Computed values

6-cation-layer rutile (P42/mnm) TiO2(101) slab in vacuum, 2×1 slab model with a 50 Å² cross section, 1 H2O added to each of its two faces
functional: LDA on r²SCAN+rVV10 geometries
remark: the same calculation in r2SCAN+rVV10 missed its lab check
specific surface energy (mean of both faces, relative to the crystal and free H2O at 0 K): 0.79 J m-2
total-energy change on adsorption per H2O added to the pristine slab (negative if stabilizing): -1.784 eV

elementary step SiN(CH3)2* + H* → HN(CH3)2* + Si* on Mo3Si(110) with Si termination
functional: rev-vdW-DF2
remark: not checked against measurements
reaction energy at infinite separation of the adsorbed species: -0.31 eV

bare Mo(110), reaction Mo(PhEt)2 → C16H19Mo* + H* (by C-H scission; Mo(PhEt)2 = bis(ethylbenzene)molybdenum) at a full inhibitor layer of butanal (bound by butanal → C4H7O* + ½ H2; 5.9 per nm²), 1.54 nm² cell, gas at 10 Pa
functional: transition-state theory on rev-vdW-DF2//r²SCAN+rVV10
remark: not checked against measurements; an unconfirmed saddle; assumes that the H is carried off; with estimated vibrations
log₁₀ of the net reaction rate per surface site (s⁻¹) at 150 °C, side reactions ignored: -30.0
log₁₀ of the net reaction rate per surface site (s⁻¹) at 250 °C, side reactions ignored: -24.7
log₁₀ of the net reaction rate per surface site (s⁻¹) at 350 °C, side reactions ignored: -21.1

bond-breaking step that turns adsorbed SiCl3N(CH3)2 into adsorbed SiCl2N(CH3)2 plus chlorine adatom on Co/Si-terminated CoSi(100)
functional: RPBE//rev-vdW-DF2
remark: not checked against measurements; an adsorbed state has a lower form, perhaps behind a barrier
reaction energy at infinite separation of the adsorbed species: -1.09 eV

β-silicon nitride, tantalum in an interstitial position, charge 0, spin 1/2, about S6 symmetry, nucleus: Ta with 6 N at 2.44 Å and 6 Si at 2.76 Å, part of the defect and with the most spin
functional: HSE06
remark: transition-metal guests' couplings missed their lab check; the orbital term is left out, and may be large; the isotropic part lacks core polarization; in a test radical the isotropic part was over 25% off the all-electron value
dipolar hyperfine coupling constant of ¹⁸¹Ta (T in A∥ = a_iso + 2T): -2.23 MHz

nitrogen vacancy near the Si4O5N2/Si(001) interface, site in the amorphous Si4O5N2 film, 4.1 Å off interface 1, CN = 3 (Si)
functional: TASK
remark: one site in one model; the defect moves or rebonds away from this site; includes a wider rearrangement of the stack; the same calculation in HSE06 missed its lab check
trap energy ET − EV for the +1/-1 transition, referenced to the Si valence band: 0.94 eV

gas-phase reaction e + VOCl2 → VOCl + Cl⁺ + 2e
functional: r²SCAN-D4//ωB97X-D3(BJ)
remark: not checked against measurements
thermochemical threshold at 0 K: 17.55 eV

CCH2CH2CH(O)CHC adsorbed on Ru(0001)
functional: rev-vdW-DF2
remark: this method missed its lab check
formation energy taking CH4(g), H2O(g) and H2(g) as reference states: 4.44 eV

4H-silicon carbide, complex formed by oxygen in an interstitial position and a fluorine atom occupying a carbon lattice site, 4H polytype, charge 0, spin 1/2, on the quasi-cubic site of C, about Cs symmetry, nucleus: Si with 1 F at 1.77 Å and 3 C at 1.84 to 1.85 Å, with the most spin, mean of 2 alike
functional: DD-PBE0 on HSE06 geometries
remark: probably depends on the cell's size
∫(ρ↑ − ρ↓) dV over the atom's Voronoi cell: 0.139 electrons

monoclinic ZrO2(-111), hydroxylated (4.5 bridging OH per nm²), tetrakis(dimethylamido)zirconium adsorbed, supercell area of 1.33 nm²
functional: optB88-vdW//r²SCAN+rVV10
remark: not checked against measurements; includes a rearrangement of the surface
molecular adsorption energy (negative if bound): -2.83 eV

NiAl (Pm-3m), under a constant hydrostatic pressure of 8 GPa, in tension along [100], other stresses relaxed, stress and strain counted from the hydrostatic state
functional: r2SCAN
σ_true (tension, ε = 1%): 1.32 GPa
σ_true (tension, ε = 2.5%): 2.91 GPa
σ_true (tension, ε = 5%): 4.97 GPa
σ_true (tension, ε = 7.5%): 6.71 GPa
σ_true (tension, ε = 10%): 8.09 GPa
σ_true (tension, ε = 12.5%): 9.20 GPa

the reaction CHCHCHCCHCHO* + O* → CHCHCHCCHCO* + OH* on Ir(111)
functional: harmonic transition-state theory on RPBE//rev-vdW-DF2
log10(kf/s⁻¹) at 200 °C, per site at unit coverages: -5.0
log10(kf/s⁻¹) at 300 °C, per site at unit coverages: -1.9
log10(kf/s⁻¹) at 400 °C, per site at unit coverages: 0.4
base-10 logarithm of the per-site reverse rate constant in s⁻¹ at 300 °C and unit coverages: -3.4

a-Al2O3 (7.2 OH/nm²), reaction C5H10F3OSi* + H* → C5H11F3OSi at a full inhibitor layer of (dimethylamino)dimethyl(3,3,3-trifluoropropyl)silane (bound by SiMe2(C2H4CF3)(NMe2) + H* → SiC5H10F3* + C2H7N; 1.8 per nm²), supercell area of 1.11 nm²
functional: transition-state theory on HSE06-D3(BJ)//r²SCAN+rVV10
remark: r2SCAN+rVV10 missed its lab check on layers' densities and losses; one patch of a glass that a learned potential made; the slab has a lower form
log₁₀ of the net reaction rate per surface site (s⁻¹) at 150 °C, side reactions ignored: -9.2
log₁₀ of the net reaction rate per surface site (s⁻¹) at 250 °C, side reactions ignored: -3.7
log₁₀ of the net reaction rate per surface site (s⁻¹) at 350 °C, side reactions ignored: -0.1
log₁₀ of the net reaction rate per surface site (s⁻¹) at 450 °C, side reactions ignored: 2.6

intact Al–O bond near the amorphous Al2O3/amorphous InGaZnO4 interface, 0.3 Å into the amorphous InGaZnO4 from interface 1, total charge 0, reaction: among the atoms of Al-O + HF, a step that breaks In-O, In-O, In-O, In-O, In-O, O-Al and O-H and forms In-F, In-O, In-O, In-O, In-O, O-Al and O-H
functional: r2SCAN
remark: one path at one site in one model; a more direct path may be much lower; may include a change elsewhere in the stack; not checked against measurements
apparent activation energy relative to the separated neutral site and gas-phase HF: 0.92 eV

an extra Mo atom in porous organosilicate glass (SiCOH) with two methyl groups to three Si, mean over cells' lowest sites
functional: r2SCAN
remark: not checked against measurements; the glass is a bond-switching model
(+1/+2) charge transition level above the VBM: 1.58 eV
(0/+1) charge transition level above the VBM: 3.43 eV

a (111) superlattice of perovskite SrTiO3 and LaScO3, 2 and 2 cation planes in turn, stress-free
functional: HSE06 on r²SCAN+rVV10 geometries
remark: not checked against measurements
energy with respect to 0.5 SrTiO3 + 0.5 LaScO3 in their perovskite phases: 39.9 meV per formula unit

gas-phase CHBr fragmenting into CBr and atomic hydrogen
functional: ωB97M-V//ωB97X-D3(BJ)
remark: not checked against measurements; a ground state's spin is unsure
bond dissociation energy at 0 K: 3.45 eV

amorphous indium gallium zinc oxide with an atomic ratio of In:Ga:Zn = 1:1:2, In atom (bonded to 5 O; 3.43 Å from the defect) at interstitial H (charge +1; as a hydroxyl; nearest metals Zn at 2.4 Å, Zn at 2.6 Å, Zn at 2.9 Å, In at 2.9 Å and In at 3.4 Å)
functional: r2SCAN
remark: not checked against measurements; a learned potential made the glass; without the cell's charged background, about 0.2 eV higher per unit of positive charge; with the core hole its sign may differ
initial-state In 1s core-level binding energy shift relative to the In average in the defect-free film: 0.19 eV
initial-state indium 1s core-electron binding energy minus that of the same atom without the defect: 0.09 eV

dehydrated a-SiO2 (strained, exposed Si sites, 1.4 free OH nm⁻²), P atom (bonded to 3 O and C) of intact adsorbed BuPO3H2, adsorbate coverage of 0.69 per nm²
functional: r²SCAN on r²SCAN+rVV10 geometries
remark: one small patch, and a learned potential made the glass; the surface is metastable, as it has a lower form; at best metastable, as a reacted form is lower
P Bader charge (ground state): 3.47 e
P Bader charge (core-hole state, incl. hole charge): 2.74 e
screening electrons gained by the adsorbate with the core hole (Bader count, which overstates charge transfer): 0.12

a-HfO2 (6.7 OH/nm²), reaction O-[C4H12NSi]* + Hf(OtBu)4 → O-Hf(OtBu)3* + [C4H12NSi]OtBu (Hf(OtBu)4 = tetrakis(tert-butoxo)hafnium) at a full inhibitor layer of bis(dimethylamino)dimethylsilane (bound by SiMe2(NMe2)2 + H* → SiC4H12N* + C2H7N; 1.7 per nm²), supercell area of 1.19 nm²
functional: ωB97M-V//r²SCAN+rVV10
remark: not checked against measurements; from a constrained structure, not a true saddle; one patch of a glass that a learned potential made
ΔETS (vs. separated reactants): 0.87 eV

free pair of neutral silicon and hafnium atoms, spin-polarized (unrestricted), lowest state found
functional: scalar-relativistic CCSD(T)
remark: unlike r2SCAN's
net number of unpaired electrons at 1.3 Å: 0.00

wurtzite GaN containing 33.3 at.% scandium relative to total cations, (0001) film, biaxial strain ε = 0%, one Ga32Sc16N48 quasirandom cell, lowest-lying unconstrained +P to −P path found, 48 f.u.
functional: HSE06 on r²SCAN+rVV10 geometries
computed E_gap (at the transition state): 3.40 eV

a-InGaZnO4 (low density, 5.24 g/cc), Ga atom (bonded to 4 O; to 5 O without the defect; 2.81 Å from the defect) at interstitial H (charge -1; as H on metal; nearest metals Ga at 1.5 Å, Zn at 2.7 Å, Ga at 2.8 Å, Ga at 3.0 Å and In at 3.0 Å)
functional: r2SCAN
remark: not checked against measurements; a learned potential made the glass; usually not the lowest form at this charge; without the cell's charged background, about 0.2 eV higher per unit of positive charge; with the core hole its sign may differ
initial-state Ga 1s core-level binding energy shift relative to the Ga average in the defect-free film: -0.26 eV
initial-state gallium 1s core-electron binding energy minus that of the same atom without the defect: 0.31 eV

wurtzite GaN (P63mc), interstitial H, charge 0, spin 1/2, about C3v symmetry, nucleus: Ga with 4 N at 1.94 to 1.96 Å, 3.8 Å from the atom with the most spin, mean of 3 alike
functional: PBEsol on HSE06 geometries
remark: this charge is never the stable one
⁶⁹Ga quadrupolar coupling constant CQ: 2.56 MHz
∫(ρ↑ − ρ↓) dV over the atom's Voronoi cell: 0.003 electrons

amorphous indium gallium zinc oxide with an atomic ratio of In:Ga:Zn = 2:1:2, O atom (bonded to 2 Ga and 2 Zn at 1.87 to 2.06 Å), no defects, quench #3
functional: HSE06 on r²SCAN geometries
remark: such values missed their lab check; a learned potential made the glass
¹⁷O quadrupolar coupling constant C_Q: 2.55 MHz

gas-phase dissociative ionization e⁻ + SiMe2(NMe2)2 → SiMe2(NMe2)⁺ + NMe2 + 2 e⁻
functional: r²SCAN-D4//ωB97X-D3(BJ)
remark: not checked against measurements
thermochemical threshold at 0 K: 9.24 eV

SiH2I2(ads) on NbSi2(10-12) with Si termination
functional: rev-vdW-DF2
remark: this method missed its lab check on binding energies; an adsorbate has partly split; some starts fell apart, so it may be short-lived
adsorption Gibbs free energy ΔG_ads(T, p) at T = 200 °C and p = 10 Pa, harmonic approximation: -0.27 eV
adsorption Gibbs free energy ΔG_ads(T, p) at T = 300 °C and p = 10 Pa, harmonic approximation: -0.02 eV
adsorption Gibbs free energy ΔG_ads(T, p) at T = 400 °C and p = 10 Pa, harmonic approximation: 0.24 eV

V_N near the interfaces of Si3N4 on polar-terminated Al0.25Ga0.75N, 3.4 Å into the amorphous Si3N4 from interface 1, the metal face, (0001), of Al0.25Ga0.75N against Si3N4, total charge +2, reaction: H in the N vacancy → the vacancy + H on a nearby anion
functional: r2SCAN
remark: one path at one site in one model; only H's modes are counted; not checked against measurements
ZPE correction to the forward barrier (H): -0.070 eV
zero-point energy of the transition state minus that of the reactant state, with deuterium: -0.049 eV
zero-point contribution to the barrier of the back reaction with hydrogen: -0.193 eV
zero-point correction to the reverse barrier with deuterium: -0.136 eV
zero-point vibrational energy (ZPVE) correction to the energy of reaction, with H: 0.123 eV
ZPE(final state) − ZPE(initial state), D isotope: 0.087 eV

bare W(110), reaction HfCp(NMe2)3 → C11H22HfN3* + H* (by C-H scission; HfCp(NMe2)3 = (cyclopentadienyl)tris(dimethylamido)hafnium) at a full inhibitor layer of acetic acid (bound by AcOH → C2H3O2* + ½ H2; 7.4 per nm²), 1.48 nm² cell, gas at 10 Pa
functional: transition-state theory on optB88-vdW//r²SCAN+rVV10
remark: not checked against measurements; from a constrained structure, not a true saddle; the final products' energy is unknown; the inhibitors move aside, over an unknown barrier; with estimated vibrations
log₁₀ of the net reaction rate per surface site (s⁻¹) at 150 °C, side reactions ignored: -49.4
log₁₀ of the net reaction rate per surface site (s⁻¹) at 250 °C, side reactions ignored: -41.3
log₁₀ of the net reaction rate per surface site (s⁻¹) at 350 °C, side reactions ignored: -35.8

TiN (Fm-3m), in shear on (110) along [001], other stresses relaxed
functional: PBEsol
remark: past the first instability in r2SCAN
shear component of the Cauchy stress at an imposed shear strain of 31.5%: 54.1 GPa
shear component of the Cauchy stress at an imposed shear strain of 35%: 57.9 GPa
shear component of the Cauchy stress at an imposed shear strain of 38.5%: 60.3 GPa
shear component of the Cauchy stress at an imposed shear strain of 42%: 61.1 GPa
shear component of the Cauchy stress at an imposed shear strain of 45.5%: 60.3 GPa

H-free amorphous silicon oxycarbide with 9 at.% C (Si42C10O64 model), reaction Si-C + HF → Si-F + H-C of one molecule with one Si-C bond, at one 1.98 Å bond picked for a low product, with the attacked Si bonded to 3 O and 1 C, and the leaving C to 4 Si at angles of 108°, 108° and 120° to the bond
functional: transition-state theory on r²SCAN+rVV10
remark: not checked against measurements; the glass is a bond-switching model; no tunnelling or back reaction
log10(A/s⁻¹) at 25 °C (ZPE term included in A): 13.1
lg k at 400 °C (rate constant k in s⁻¹, reactant molecule already beside the bond): -2.5
log₁₀ of the pseudo-first-order rate constant per bond in s⁻¹, in equilibrium with gas at 1 bar and 400 °C: -5.2
log10(A/s⁻¹) at 400 °C (ZPE term included in A): 12.5
lg k at 900 °C (rate constant k in s⁻¹, reactant molecule already beside the bond): 3.7
log₁₀ of the pseudo-first-order rate constant per bond in s⁻¹, in equilibrium with gas at 1 bar and 900 °C: -0.6

an isolated pair of neutral As and Os atoms, lowest electronic state found, spin-unrestricted
functional: scalar-relativistic r²SCAN
net number of unpaired electrons at 1.4 Å: 1
net number of unpaired electrons at 1.5 Å: 1
net number of unpaired electrons at 1.6 Å: 1
net number of unpaired electrons at 1.8 Å: 1
net number of unpaired electrons at 2 Å: 1